DFT results

formula  case  functional  remark  vacuum potential energy step change from the unmodified surface, relative to the deep-slab potential [eV]
HCl-adsorbed β-Si₃N₄(101̄0) (4.5 molecules/nm², initially bare)  surface area of 1.32 nm² per cell  HSE06//r2SCAN+rVV10  a rebuilt layer, which a real surface needn't reach  -0.55
Si(100) 2×1 with each dimer OH-capped on one atom and H-capped on the other, the OH-capped atoms all on the same side of the row, and 0.8 F per nm² substituted for OH  surface area of 1.18 nm² per cell  r2SCAN+rVV10  this method missed its lab check on level shifts  0.24
hydroxylated m-HfO₂(001) [7.6 bridging OH nm⁻², 1.9 OH nm⁻² → Cl]  surface area of 1.05 nm² per cell  r2SCAN+rVV10  -  0.24
F-terminated α-cristobalite SiO₂(101) surface (4.9 F/nm²) after adsorption of 4.9 HF molecules per nm²  surface area of 1.63 nm² per cell  HSE06//r2SCAN+rVV10  a rebuilt layer, which a real surface needn't reach  -0.43
slab of AlN(0001) passivated with NH₂ on ¾ of its uppermost Al atoms and NH₃ on the remaining ¼, after one-for-one replacement of NH₂ by Cl to a coverage of 1.0 Cl/nm²  surface area of 1.00 nm² per cell  r2SCAN+rVV10  the polar slab has an unscreened field  0.53
rearranged form of fluorinated β-Ga2O3(010), with terminal F and bridging F, after replacing 4.4 O per nm² by 2 F each  surface area of 1.37 nm² per cell  r2SCAN+rVV10  a rebuilt layer, which a real surface needn't reach  0.21
initially bare bixbyite In₂O₃(111) surface after replacement of 3.4 O/nm² with Br (2 Br per O replaced)  surface area of 1.78 nm² per cell  r2SCAN+rVV10  a rebuilt layer, which a real surface needn't reach  1.10
OH-terminated a-Al₂O₃ (rearranged) after substitution of Br for 1.8 OH per nm²  surface area of 1.11 nm² per cell  RPBE//r2SCAN+rVV10  a rebuilt layer, which a real surface needn't reach; one patch of a glass that a learned potential made  1.41
hydroxylated monoclinic ZrO2(-111), with 4.5 bridging OH per nm², after replacing 3.0 OH per nm² by Cl  1.33 nm² cell  RPBE//r2SCAN+rVV10  -  1.07
hydroxylated anatase TiO2(001), with 4.7 terminal OH per nm², after replacing 0.8 OH per nm² by F  1.28 nm² cell  r2SCAN+rVV10  -  0.32